{"compound": "HfNbS3Te", "space_group": "P3m1, No. 156", "method": "r2SCAN+rVV10", "remark": "doubtful", "density of states within about 0.2 eV of the Fermi level [states/eV per atom]": 0.500}
{"compound": "Al2Co3Ni", "space_group": "Cm, No. 8", "method": "DFT (PBEsol)", "density of states within about 0.2 eV of the Fermi level [states/eV per atom]": 1.105, "spin polarisation near the Fermi level [%]": -37.80, "largest spin moment on one atom [μB]": 1.035}
{"compound": "Bi2MgSn", "space_group": "P4/mmm, No. 123", "method": "DFT (PBEsol)", "density of states within about 0.2 eV of the Fermi level [states/eV per atom]": 0.519, "mean Fermi velocity [10⁵ m/s]": 9.221}
{"compound": "AgCo3Ru", "space_group": "R3m, No. 160", "system": "at a pressure of 8 GPa", "method": "DFT-LDA", "density of states within about 0.2 eV of the Fermi level [states/eV per atom]": 1.224, "spin polarisation near the Fermi level [%]": -32.54, "largest spin moment on one atom [μB]": 1.633}